Formula	Symmetry	System	Method	Remark	Result
Ir3Co2	R-3m	(10-11) surface, 9.2 Å film	r²SCAN	-	net moment 0.98 μB/atom
monoclinic AlVO3 (100) surface	P2_1/m	thickness t = 9.8 Å	r2SCAN+D3(BJ)	not the ground state	electron affinity 4.10 eV